clean W(110), one impact of a neutral 50 eV Ar atom, normal incidence, impact parameters 1.57 Å and 1.69 Å to two topmost W atoms, T = 0 K, at maximum force on the projectile / r2SCAN molecular dynamics (remark: one trajectory, not a mean) / force on the incident particle: 81.1 eV/Å / distance between the projectile and the nearest W atom: 1.47 angstrom / instantaneous penetration depth of the projectile from the topmost host atom (negative above it): 0.79 angstrom / projectile KE: 1.51 eV
clean Mo(110), one impact of a neutral 50 eV Ar atom, target at 0 K, bombarded at 75° to the normal, line of incidence 1.83 and 1.43 Å from two Mo atoms in the top surface plane, when the incident particle experiences the largest force / r2SCAN molecular dynamics (remark: one trajectory, not a mean) / force on the incident particle: 12.3 eV/Å / distance between the projectile and the nearest Mo atom: 1.98 angstrom / instantaneous penetration depth of the projectile from the topmost host atom (negative above it): -1.74 angstrom / projectile KE: 45.68 eV